Computed values

When CaCu2Ge2 (space group I4/mmm) is calculated with DFT-r2SCAN, the relative increase in electrical resistivity with temperature at 300 K is 0.36 % per K, the specific electrical resistance at 77 K is 1.6 μΩ-cm, the 300 K resistivity of a 8 nm line along the most conductive of the three axes is 17 μΩ-cm, the 300 K current-weighted mean free path of conduction electrons is 13 nm, the τ_Drude (300 K) is 14 fs and the electronic thermal conductivity from the Wiedemann–Franz law at 300 K is 74 W/(m·K).
We ran PBEsol + spin-orbit coupling on BaIrAl2 (space group Cmcm, #63) and found that its relative increase in electrical resistivity with temperature at 300 K is 0.36 % per K, its specific electrical resistance at 77 K is 7.8 μΩ-cm, its 300 K resistivity of a 8 nm line along the most conductive of the three axes is 46 μΩ-cm, its 300 K current-weighted mean free path of conduction electrons is 5.7 nm, its τ_Drude (300 K) is 11 fs and its electronic thermal conductivity from the Wiedemann–Franz law at 300 K is 16 W/(m·K).